Computed values

C8H10Br3NO8Pb (P-1) by r2SCAN+rVV10 -> average atomic basin volume of nitrogen from Bader analysis 15.3 Å3, average atomic basin volume of hydrogen from Bader analysis 2.2 Å3, average atomic basin volume of lead from Bader analysis 23.4 Å3, average atomic basin volume of carbon from Bader analysis 7.9 Å3, average atomic basin volume of oxygen from Bader analysis 16.7 Å3, average atomic basin volume of bromine from Bader analysis 32.3 Å3